Simulation summary

orthorhombic Mo2MnB2 (Immm, orthorhombic) | DFT (r2SCAN) | imaginary part of the dielectric constant due to interband transitions at 0.5 eV 58 | imaginary part of the dielectric constant due to interband transitions at 0.75 eV 45 | imaginary part of the dielectric constant due to interband transitions at 1 eV 34 | imaginary part of the dielectric constant due to interband transitions at 1.25 eV 30 | imaginary part of the dielectric constant due to interband transitions at 1.5 eV 32 | imaginary part of the dielectric constant due to interband transitions at 2 eV 25
orthorhombic AgAu4In (Cmmm, orthorhombic) | DFT (r2SCAN) | imaginary part of the dielectric constant due to interband transitions at 0.5 eV 46 | imaginary part of the dielectric constant due to interband transitions at 0.75 eV 29 | imaginary part of the dielectric constant due to interband transitions at 1 eV 23 | imaginary part of the dielectric constant due to interband transitions at 1.25 eV 15 | imaginary part of the dielectric constant due to interband transitions at 1.5 eV 12 | imaginary part of the dielectric constant due to interband transitions at 2 eV 7.1
hexagonal BaAg3S3 (P63/m, hexagonal) | r2SCAN+rVV10 | imaginary part of the dielectric constant due to interband transitions at 0.5 eV 13 | imaginary part of the dielectric constant due to interband transitions at 0.75 eV 10 | imaginary part of the dielectric constant due to interband transitions at 1 eV 7.3 | imaginary part of the dielectric constant due to interband transitions at 1.25 eV 2.4 | imaginary part of the dielectric constant due to interband transitions at 1.5 eV 0.52 | imaginary part of the dielectric constant due to interband transitions at 2 eV 0.37
Sc3ZrAu4 (R-3m) | DFT (r2SCAN) | imaginary part of the dielectric constant due to interband transitions at 0.5 eV 76 | imaginary part of the dielectric constant due to interband transitions at 0.75 eV 38 | imaginary part of the dielectric constant due to interband transitions at 1 eV 17 | imaginary part of the dielectric constant due to interband transitions at 1.25 eV 11 | imaginary part of the dielectric constant due to interband transitions at 1.5 eV 9.1 | imaginary part of the dielectric constant due to interband transitions at 2 eV 6.2
cubic MnFe2Ru (F-43m, cubic) | DFT (r2SCAN) | imaginary part of the dielectric constant due to interband transitions at 3 eV 20 | imaginary part of the dielectric constant due to interband transitions at 5 eV 8.3
tetragonal Zr12TaIn3 (P4/mmm, tetragonal) | DFT (r2SCAN) | imaginary part of the dielectric constant due to interband transitions at 0.5 eV 92 | imaginary part of the dielectric constant due to interband transitions at 0.75 eV 70 | imaginary part of the dielectric constant due to interband transitions at 1 eV 48 | imaginary part of the dielectric constant due to interband transitions at 1.25 eV 42 | imaginary part of the dielectric constant due to interband transitions at 1.5 eV 29 | imaginary part of the dielectric constant due to interband transitions at 2 eV 22
orthorhombic W6B4C (Pbam, orthorhombic) | DFT (r2SCAN) | imaginary part of the dielectric constant due to interband transitions at 0.5 eV 80 | imaginary part of the dielectric constant due to interband transitions at 0.75 eV 54 | imaginary part of the dielectric constant due to interband transitions at 1 eV 47 | imaginary part of the dielectric constant due to interband transitions at 1.25 eV 43 | imaginary part of the dielectric constant due to interband transitions at 1.5 eV 42 | imaginary part of the dielectric constant due to interband transitions at 2 eV 35
tetragonal MgTiPt4Zn2 (P4/mmm, tetragonal) | DFT (r2SCAN) | imaginary part of the dielectric constant due to interband transitions at 0.5 eV 44 | imaginary part of the dielectric constant due to interband transitions at 0.75 eV 46 | imaginary part of the dielectric constant due to interband transitions at 1 eV 32 | imaginary part of the dielectric constant due to interband transitions at 1.25 eV 26 | imaginary part of the dielectric constant due to interband transitions at 1.5 eV 21 | imaginary part of the dielectric constant due to interband transitions at 2 eV 17
hexagonal Y3Mg3Ir2Ga (P-62m, hexagonal) | DFT (r2SCAN) | imaginary part of the dielectric constant due to interband transitions at 3 eV 14 | imaginary part of the dielectric constant due to interband transitions at 5 eV 5.2
PdPb2 (I4/mcm) | DFT (r2SCAN) | imaginary part of the dielectric constant due to interband transitions at 3 eV 13 | imaginary part of the dielectric constant due to interband transitions at 5 eV 5.7
orthorhombic ErRuGe (Pnma, orthorhombic) | DFT (r2SCAN) | imaginary part of the dielectric constant due to interband transitions at 0.5 eV 45 | imaginary part of the dielectric constant due to interband transitions at 0.75 eV 27 | imaginary part of the dielectric constant due to interband transitions at 1 eV 22 | imaginary part of the dielectric constant due to interband transitions at 1.25 eV 26 | imaginary part of the dielectric constant due to interband transitions at 1.5 eV 21 | imaginary part of the dielectric constant due to interband transitions at 2 eV 16
monoclinic Pd2RhTe6 (C2/m, monoclinic) | r2SCAN+rVV10 | imaginary part of the dielectric constant due to interband transitions at 0.5 eV 71 | imaginary part of the dielectric constant due to interband transitions at 0.75 eV 48 | imaginary part of the dielectric constant due to interband transitions at 1 eV 42 | imaginary part of the dielectric constant due to interband transitions at 1.25 eV 36 | imaginary part of the dielectric constant due to interband transitions at 1.5 eV 32 | imaginary part of the dielectric constant due to interband transitions at 2 eV 23
hexagonal Zr3Pd2PtGa3 (P-6, hexagonal) | DFT (r2SCAN) | imaginary part of the dielectric constant due to interband transitions at 3 eV 16 | imaginary part of the dielectric constant due to interband transitions at 5 eV 11
orthorhombic ScZr2Ru (Immm, orthorhombic) | DFT (r2SCAN) | imaginary part of the dielectric constant due to interband transitions at 0.5 eV 42 | imaginary part of the dielectric constant due to interband transitions at 0.75 eV 36 | imaginary part of the dielectric constant due to interband transitions at 1 eV 35 | imaginary part of the dielectric constant due to interband transitions at 1.25 eV 28 | imaginary part of the dielectric constant due to interband transitions at 1.5 eV 25 | imaginary part of the dielectric constant due to interband transitions at 2 eV 24
orthorhombic Hf2PdZn3 (Fmmm, orthorhombic) | DFT (r2SCAN) | imaginary part of the dielectric constant due to interband transitions at 3 eV 11 | imaginary part of the dielectric constant due to interband transitions at 5 eV 9.3
monoclinic BaPt2Ge2 (C2/c, monoclinic) | DFT (r2SCAN) | imaginary part of the dielectric constant due to interband transitions at 3 eV 9.1 | imaginary part of the dielectric constant due to interband transitions at 5 eV 6.4
rhombohedral TaCo3 (R-3m, rhombohedral) | DFT (r2SCAN) | imaginary part of the dielectric constant due to interband transitions at 3 eV 30 | imaginary part of the dielectric constant due to interband transitions at 5 eV 11
orthorhombic CaCu5In7 (Imm2, orthorhombic) | DFT (r2SCAN) | imaginary part of the dielectric constant due to interband transitions at 3 eV 12 | imaginary part of the dielectric constant due to interband transitions at 5 eV 4.7
monoclinic Ag3ZnGa7 (C2/m, monoclinic) | DFT (r2SCAN) | imaginary part of the dielectric constant due to interband transitions at 3 eV 10 | imaginary part of the dielectric constant due to interband transitions at 5 eV 3.6
Mg3Pt12Cu (P4/mmm) | DFT (r2SCAN) | imaginary part of the dielectric constant due to interband transitions at 0.5 eV 70 | imaginary part of the dielectric constant due to interband transitions at 0.75 eV 51 | imaginary part of the dielectric constant due to interband transitions at 1 eV 54 | imaginary part of the dielectric constant due to interband transitions at 1.25 eV 38 | imaginary part of the dielectric constant due to interband transitions at 1.5 eV 29 | imaginary part of the dielectric constant due to interband transitions at 2 eV 21
tetragonal Rh5Ir4Zn (P4/mmm, tetragonal) | DFT (r2SCAN) | imaginary part of the dielectric constant due to interband transitions at 0.5 eV 239 | imaginary part of the dielectric constant due to interband transitions at 0.75 eV 97 | imaginary part of the dielectric constant due to interband transitions at 1 eV 61 | imaginary part of the dielectric constant due to interband transitions at 1.25 eV 50 | imaginary part of the dielectric constant due to interband transitions at 1.5 eV 42 | imaginary part of the dielectric constant due to interband transitions at 2 eV 36
RbAg5Se3 (P4/nbm) | DFT (r2SCAN) | imaginary part of the dielectric constant due to interband transitions at 0.5 eV 3.1 | imaginary part of the dielectric constant due to interband transitions at 0.75 eV 2.6 | imaginary part of the dielectric constant due to interband transitions at 1 eV 2.3 | imaginary part of the dielectric constant due to interband transitions at 1.25 eV 2.3 | imaginary part of the dielectric constant due to interband transitions at 1.5 eV 3.1 | imaginary part of the dielectric constant due to interband transitions at 2 eV 3.5
ScHfZnAl (F-43m) | DFT (r2SCAN) | imaginary part of the dielectric constant due to interband transitions at 0.5 eV 30 | imaginary part of the dielectric constant due to interband transitions at 0.75 eV 27 | imaginary part of the dielectric constant due to interband transitions at 1 eV 35 | imaginary part of the dielectric constant due to interband transitions at 1.25 eV 34 | imaginary part of the dielectric constant due to interband transitions at 1.5 eV 30 | imaginary part of the dielectric constant due to interband transitions at 2 eV 24
tetragonal La2ScPd3Sn4 (P-4m2, tetragonal) | DFT (r2SCAN) | imaginary part of the dielectric constant due to interband transitions at 3 eV 10 | imaginary part of the dielectric constant due to interband transitions at 5 eV 8.1
orthorhombic Nb2MnRh3 (Cmmm, orthorhombic) | DFT (r2SCAN) | imaginary part of the dielectric constant due to interband transitions at 0.5 eV 52 | imaginary part of the dielectric constant due to interband transitions at 0.75 eV 44 | imaginary part of the dielectric constant due to interband transitions at 1 eV 36 | imaginary part of the dielectric constant due to interband transitions at 1.25 eV 34 | imaginary part of the dielectric constant due to interband transitions at 1.5 eV 35 | imaginary part of the dielectric constant due to interband transitions at 2 eV 35
TlCu4Se3 (P4/mmm) | DFT (r2SCAN) | imaginary part of the dielectric constant due to interband transitions at 0.5 eV 22 | imaginary part of the dielectric constant due to interband transitions at 0.75 eV 4.6 | imaginary part of the dielectric constant due to interband transitions at 1 eV 3.3 | imaginary part of the dielectric constant due to interband transitions at 1.25 eV 2.3 | imaginary part of the dielectric constant due to interband transitions at 1.5 eV 1.9 | imaginary part of the dielectric constant due to interband transitions at 2 eV 8.0
monoclinic Mg2Pt2Zn3 (C2/m, monoclinic) | DFT (r2SCAN) | imaginary part of the dielectric constant due to interband transitions at 3 eV 13 | imaginary part of the dielectric constant due to interband transitions at 5 eV 6.6
orthorhombic Sr6Ag5Ga (Immm, orthorhombic) | DFT (r2SCAN) | imaginary part of the dielectric constant due to interband transitions at 0.5 eV 77 | imaginary part of the dielectric constant due to interband transitions at 0.75 eV 35 | imaginary part of the dielectric constant due to interband transitions at 1 eV 14 | imaginary part of the dielectric constant due to interband transitions at 1.25 eV 9.5 | imaginary part of the dielectric constant due to interband transitions at 1.5 eV 5.4 | imaginary part of the dielectric constant due to interband transitions at 2 eV 6.3
tetragonal PaOTe (P4/nmm, tetragonal) | r2SCAN+rVV10 | imaginary part of the dielectric constant due to interband transitions at 3 eV 10 | imaginary part of the dielectric constant due to interband transitions at 5 eV 4.2
CaYCu2Ge2 (P-3m1) | DFT (r2SCAN) | imaginary part of the dielectric constant due to interband transitions at 0.5 eV 28 | imaginary part of the dielectric constant due to interband transitions at 0.75 eV 31 | imaginary part of the dielectric constant due to interband transitions at 1 eV 32 | imaginary part of the dielectric constant due to interband transitions at 1.25 eV 37 | imaginary part of the dielectric constant due to interband transitions at 1.5 eV 23 | imaginary part of the dielectric constant due to interband transitions at 2 eV 15
TbPdAl (P-62m) | DFT (r2SCAN) | imaginary part of the dielectric constant due to interband transitions at 3 eV 11 | imaginary part of the dielectric constant due to interband transitions at 5 eV 6.6
cubic RuRh3 (Pm-3m, cubic) | DFT (r2SCAN) | imaginary part of the dielectric constant due to interband transitions at 3 eV 17 | imaginary part of the dielectric constant due to interband transitions at 5 eV 3.8